First-principles data

r2SCAN+rVV10//rev-vdW-DF2 gives the reaction Ir(acac)(CO)2* + O* → Ir(CO)2* + CH3C(O)2CHC(CH3)O* on Ir(111) precovered with 5.0 O per nm² (1.61 nm² cell, acac: acetylacetonate) (remark: the same calculation in rev-vdW-DF2 missed its lab check on clean surfaces' barriers; the barrier may be too high, as the path starts above the reactants' lowest state; the clean surface's value is doubtful; only an estimate, as no saddle converged; the clean surface's cell may differ in width; it binds differently on the clean surface) a change in transition-state energy from the clean surface, with both energies relative to the gas of 0.48 eV.
optB88-vdW//rev-vdW-DF2 gives the reaction N2H4* → NH2NH* + H* on Ru(0001) precovered with 1.9 chd per nm² (1.59 nm² cell, chd: 1,3-cyclohexadiene) (remark: the same calculation in rev-vdW-DF2 missed its lab check on clean surfaces' barriers; the clean surface's cell may differ in width) a change in transition-state energy from the clean surface, with both energies relative to the gas of 0.28 eV.
r2SCAN+rVV10//rev-vdW-DF2 gives the reaction CH3OH* → CH3O* + H* on Rh(211) precovered with 1.7 (MeCp) per nm² (1.78 nm² cell) (remark: the same calculation in rev-vdW-DF2 missed its lab check on clean surfaces' barriers; the layer has a lower arrangement that the search missed; the slab's lower magnetic state isn't used; the clean surface's cell may differ in width) a change in transition-state energy from the clean surface, with both energies relative to the gas of 0.08 eV.
r2SCAN+rVV10//rev-vdW-DF2 predicts that the step Mo(CH₂CHCH₂)₄* + H* → Mo(CH₂CHCH₂)₃* + CH₃CHCH₂* on Mo(110) with a preadsorbed H coverage of 11.4 nm⁻² (1.75 nm² cell) (remark: the same calculation in rev-vdW-DF2 missed its lab check on clean surfaces' barriers; the barrier may be too high, as the path starts above the reactants' lowest state; an earlier saddle may be higher; the clean surface's cell may differ in width; the clean surface's value is doubtful) has a change in transition-state energy from the clean surface, with both energies relative to the gas of 1.73 eV.